DFT results

RbAgSe in P4/nmm, No. 129
functional: r2SCAN meta-GGA
formation energy: -0.78 eV per atom

NbMoAgAl5 in Pmm2, No. 25
functional: MACE-MPA-0 (machine-learned potential)
formation energy: -0.27 eV per atom

Rb2MnSnS4 in I-42m, No. 121
functional: HSE06 hybrid DFT
formation energy: -1.04 eV per atom

Ta3CuAl2 in P2/m
functional: r2SCAN meta-GGA
formation energy: -0.15 eV per atom

CdRhF6 in R-3
functional: DFT-LDA
remark: doubtful: it includes the strain energy of another functional's geometry
formation energy: -1.89 eV per atom

PdRh3 in P4/mmm, No. 123
functional: PET-OMat-S (machine-learned potential)
formation energy: 0.04 eV per atom

YNbSe4 in I4_1/a, No. 88
functional: DFT (PBEsol)
formation energy: -0.98 eV per atom

HfGaSi in Imma, No. 74
functional: DFT (PBEsol)
formation energy: -0.28 eV per atom

Ba3Au2Zn2As4 in P-3m1, No. 164
functional: HSE06 hybrid DFT
formation energy: -0.91 eV per atom

Hf2SnS4Te2 in Cm, No. 8
functional: r2SCAN+D3(BJ)
formation energy: -1.15 eV per atom

CrIrSe in Cmcm, No. 63
functional: DFT-LDA
formation energy: -0.28 eV per atom

Mn5SbTe2 in I4/mmm, No. 139
functional: rVV10
formation energy: 0.06 eV per atom